First-principles data

Within B3LYP-D4/C-PCM with no outer waters, the [Fe(C2H5O7P2)(OH)(H2O)3]⁻ anion in water (octahedral, sextet, ligand bound by 2 phosphoryl O, protonated at alcohol O and phosphoryl O; ligand, in any protonation state: 1-hydroxyethane-1,1-diphosphonate) is found to have a bond length r(O-H) at the H bearing the most positive charge of 0.971 angstrom, a zero-point energy of 481.6 kJ mol⁻¹ and a coordination number of the Fe center of 6.

the [In(SO4)2(H2O)4]⁻ anion in water (octahedral, singlet, ligand bound by 2 sulfuryl O; ligand, in any protonation state: sulfate) was studied in B3LYP-D4/C-PCM with no outer waters, where its bond length r(O-H) at the H bearing the most positive charge equals 0.972 angstrom, its zero-point energy equals 355.4 kJ mol⁻¹ and its coordination number of the In center equals 6.

aqueous [Cu(C7H4O3)(H2O)4] (octahedral, doublet, ligand bound by 1 carboxyl O and 1 phenolic O; ligand, in any protonation state: salicylate) was studied in B3LYP-D4/C-PCM with no outer waters, where its bond length r(O-H) at the H bearing the most positive charge equals 0.972 angstrom, its zero-point energy equals 504.5 kJ mol⁻¹ and its coordination number of the Cu center equals 6.

Fe(H2NSO3)(H2O)5²⁺ (aq) (octahedral, sextet, ligand bound by 1 sulfuryl O; ligand, in any protonation state: sulfamate) was studied in B3LYP-D4/C-PCM with no outer waters, where its bond length r(O-H) at the H bearing the most positive charge equals 0.974 angstrom, its zero-point energy equals 436.6 kJ mol⁻¹ and its coordination number of the Fe center equals 6.

the [TaF5(OH)]⁻ anion in water (octahedral, S = 0) was studied in B3LYP-D4/C-PCM with no outer waters, where its bond length r(O-H) at the H bearing the most positive charge equals 0.963 angstrom, its zero-point energy equals 57.4 kJ mol⁻¹ and its coordination number of the Ta center equals 6.

Within B3LYP-D4/C-PCM with no outer waters, aqueous [MoO2(OH)2(H2O)] (distorted trigonal bipyramidal, singlet) is found to have a bond length r(O-H) at the H bearing the most positive charge of 0.971 angstrom, a zero-point energy of 149.5 kJ mol⁻¹ and a coordination number of the Mo center of 5.

Within B3LYP-D4/C-PCM with no outer waters, the [Si(H2SiO4)(OH)3]⁻ anion in water (tetrahedral, singlet, ligand bound by 1 O, protonated at O ×2; ligand, in any protonation state: silicate) is found to have a bond length r(O-H) at the H bearing the most positive charge of 0.969 angstrom, a zero-point energy of 209.2 kJ mol⁻¹ and a coordination number of the Si center of 4.

Within B3LYP-D4/C-PCM with no outer waters, [Ge(C6H4O2)(OH)2(H2O)]⁰(aq) (trigonal bipyramidal, singlet, ligand bound by 2 phenolic O; ligand, in any protonation state: catecholate) is found to have a bond length r(O-H) at the H bearing the most positive charge of 0.974 angstrom, a zero-point energy of 369.3 kJ mol⁻¹ and a coordination number of the Ge center of 5.

Within B3LYP-D4/C-PCM with no outer waters, Ga(H2PO2)(H2O)5²⁺ (aq) (octahedral, singlet, ligand bound by 1 O; ligand, in any protonation state: hypophosphite) is found to have a bond length r(O-H) at the H bearing the most positive charge of 0.974 angstrom, a zero-point energy of 406.5 kJ mol⁻¹ and a coordination number of the Ga center of 6.

Within B3LYP-D4/C-PCM with no outer waters, [Y(NH3)(H2O)7]3+ (solvent: water) (square antiprism, S = 0) is found to have a bond length r(O-H) at the H bearing the most positive charge of 0.971 angstrom, a zero-point energy of 540.9 kJ mol⁻¹ and a coordination number of the Y center of 8.

aqueous [MoF5(OH)]⁻ (octahedral, doublet) was studied in B3LYP-D4/C-PCM with no outer waters, where its bond length r(O-H) at the H bearing the most positive charge equals 0.972 angstrom, its zero-point energy equals 57.9 kJ mol⁻¹ and its coordination number of the Mo center equals 6.

the aqueous species TaO(OH)5²⁻ (octahedral, S = 0) was studied in B3LYP-D4/C-PCM with no outer waters, where its bond length r(O-H) at the H bearing the most positive charge equals 0.968 angstrom, its zero-point energy equals 170.6 kJ mol⁻¹ and its coordination number of the Ta center equals 6.

[Ga(C2H7NO)(C2H8NO)(OH)(H2O)2]3+ (solvent: water) (octahedral, singlet, ligand bound by 2 alcohol OH and 1 amine N, protonated at amine N and coordinated alcohol O ×2; ligand, in any protonation state: ethanolamine) was studied in B3LYP-D4/C-PCM with no outer waters, where its bond length r(O-H) at the H bearing the most positive charge equals 0.974 angstrom, its zero-point energy equals 738.2 kJ mol⁻¹ and its coordination number of the Ga center equals 6.

Within B3LYP-D4/C-PCM with no outer waters, [Au(NH3)3(H2O)]3+ (solvent: water) (singlet, square-planar structure) is found to have a bond length r(O-H) at the H bearing the most positive charge of 0.979 angstrom, a zero-point energy of 382.4 kJ mol⁻¹ and a coordination number of the Au center of 4.

aqueous [Al(C2F3O2)(H2O)5]²⁺ (octahedral, singlet, ligand bound by 1 carboxyl O; ligand, in any protonation state: trifluoroacetate) was studied in B3LYP-D4/C-PCM with no outer waters, where its bond length r(O-H) at the H bearing the most positive charge equals 0.972 angstrom, its zero-point energy equals 408.6 kJ mol⁻¹ and its coordination number of the Al center equals 6.

the [In(C10H12N2O8)(H2O)2]⁻ anion in water (dodecahedral, singlet, ligand bound by 2 amine N and 4 carboxyl O; ligand, in any protonation state: ethylenediaminetetraacetate) was studied in B3LYP-D4/C-PCM with no outer waters, where its bond length r(O-H) at the H bearing the most positive charge equals 0.971 angstrom, its zero-point energy equals 752.8 kJ mol⁻¹ and its coordination number of the In center equals 8.

[Pb(HO2)(H2O2)(OH)]⁰(aq) (distorted trigonal pyramidal, singlet, ligand bound by 1 O and 1 OH, protonated at O ×2 and coordinated O; ligand, in any protonation state: peroxide) was studied in B3LYP-D4/C-PCM with no outer waters, where its bond length r(O-H) at the H bearing the most positive charge equals 0.976 angstrom, its zero-point energy equals 146.7 kJ mol⁻¹ and its coordination number of the Pb center equals 3.

Mn(H2O)6²⁺ (aq) (spin-5/2 octahedral complex) was studied in B3LYP-D4/C-PCM with no outer waters, where its bond length r(O-H) at the H bearing the most positive charge equals 0.971 angstrom, its zero-point energy equals 376.2 kJ mol⁻¹ and its coordination number of the Mn center equals 6.

Within B3LYP-D4/C-PCM with no outer waters, the [Zn(C2H5O7P2)(H2O)4]⁻ anion in water (octahedral, singlet, ligand bound by 2 phosphoryl O, protonated at alcohol O and phosphoryl O; ligand, in any protonation state: 1-hydroxyethane-1,1-diphosphonate) is found to have a bond length r(O-H) at the H bearing the most positive charge of 0.971 angstrom, a zero-point energy of 511.6 kJ mol⁻¹ and a coordination number of the Zn center of 6.

Within B3LYP-D4/C-PCM with no outer waters, the [Co(CHN4)(H2O)5]⁺ cation in water (octahedral, quartet, ligand bound by 1 ring N; ligand, in any protonation state: tetrazolate) is found to have a bond length r(O-H) at the H bearing the most positive charge of 0.971 angstrom, a zero-point energy of 419.6 kJ mol⁻¹ and a coordination number of the Co center of 6.

Within B3LYP-D4/C-PCM with no outer waters, aqueous [Co(C2H3O2)(H2O)5]⁺ (octahedral, quartet, ligand bound by 1 carboxyl O; ligand, in any protonation state: acetate) is found to have a bond length r(O-H) at the H bearing the most positive charge of 0.971 angstrom, a zero-point energy of 453.3 kJ mol⁻¹ and a coordination number of the Co center of 6.

Within B3LYP-D4/C-PCM with no outer waters, [Cu(C3H2O4)2(H2O)]3− in water (T-shaped, singlet, ligand bound by 2 carboxyl O; ligand, in any protonation state: malonate) is found to have a bond length r(O-H) at the H bearing the most positive charge of 0.983 angstrom, a zero-point energy of 345.9 kJ mol⁻¹ and a coordination number of the Cu center of 3.

aqueous [VF4(H2O)2] (octahedral, doublet) was studied in B3LYP-D4/C-PCM with no outer waters, where its bond length r(O-H) at the H bearing the most positive charge equals 0.972 angstrom, its zero-point energy equals 153.1 kJ mol⁻¹ and its coordination number of the V center equals 6.

Within B3LYP-D4/C-PCM with no outer waters, Au(C2H5NO2)(OH)(H2O)2²⁺ (aq) (square planar, singlet, ligand bound by 1 amine N, protonated at carboxyl O; ligand, in any protonation state: glycinate) is found to have a bond length r(O-H) at the H bearing the most positive charge of 0.978 angstrom, a zero-point energy of 391.2 kJ mol⁻¹ and a coordination number of the Au center of 4.

the [SnCl(H2O)3]⁺ cation in water (singlet, see-saw structure) was studied in B3LYP-D4/C-PCM with no outer waters, where its bond length r(O-H) at the H bearing the most positive charge equals 0.974 angstrom, its zero-point energy equals 191.4 kJ mol⁻¹ and its coordination number of the Sn center equals 4.

the [Sn(NO3)(H2O)3]⁺ cation in water (roughly square pyramidal, singlet, ligand bound by 2 O; ligand, in any protonation state: nitrate) was studied in B3LYP-D4/C-PCM with no outer waters, where its bond length r(O-H) at the H bearing the most positive charge equals 0.974 angstrom, its zero-point energy equals 231.0 kJ mol⁻¹ and its coordination number of the Sn center equals 5.

aqueous [NbOF(OH)4]²⁻ (octahedral, singlet) was studied in B3LYP-D4/C-PCM with no outer waters, where its bond length r(O-H) at the H bearing the most positive charge equals 0.968 angstrom, its zero-point energy equals 143.1 kJ mol⁻¹ and its coordination number of the Nb center equals 6.

the [Ga(C2H3O2)2(H2O)4]⁺ cation in water (octahedral, singlet, ligand bound by 2 carboxyl O; ligand, in any protonation state: acetate) was studied in B3LYP-D4/C-PCM with no outer waters, where its bond length r(O-H) at the H bearing the most positive charge equals 0.973 angstrom, its zero-point energy equals 531.7 kJ mol⁻¹ and its coordination number of the Ga center equals 6.

Within B3LYP-D4/C-PCM with no outer waters, the [Ga(HO2)2(H2O)4]⁺ cation in water (octahedral, singlet, ligand bound by 2 O, protonated at O ×2; ligand, in any protonation state: peroxide) is found to have a bond length r(O-H) at the H bearing the most positive charge of 0.973 angstrom, a zero-point energy of 354.3 kJ mol⁻¹ and a coordination number of the Ga center of 6.

Within B3LYP-D4/C-PCM with no outer waters, the [Al(C4H2O4)(H2O)4]⁺ cation in water (octahedral, singlet, ligand bound by 2 carboxyl O; ligand, in any protonation state: maleate) is found to have a bond length r(O-H) at the H bearing the most positive charge of 0.973 angstrom, a zero-point energy of 427.8 kJ mol⁻¹ and a coordination number of the Al center of 6.

Within B3LYP-D4/C-PCM with no outer waters, [Zn(NO3)(OH)(H2O)3]⁰(aq) (distorted octahedral, singlet, ligand bound by 2 O; ligand, in any protonation state: nitrate) is found to have a bond length r(O-H) at the H bearing the most positive charge of 0.972 angstrom, a zero-point energy of 264.0 kJ mol⁻¹ and a coordination number of the Zn center of 6.

Within B3LYP-D4/C-PCM with no outer waters, [Zr(C2H3O2)(OH)3(H2O)2]⁰(aq) (distorted octahedral, singlet, ligand bound by 1 carboxyl O; ligand, in any protonation state: acetate) is found to have a bond length r(O-H) at the H bearing the most positive charge of 0.971 angstrom, a zero-point energy of 354.7 kJ mol⁻¹ and a coordination number of the Zr center of 6.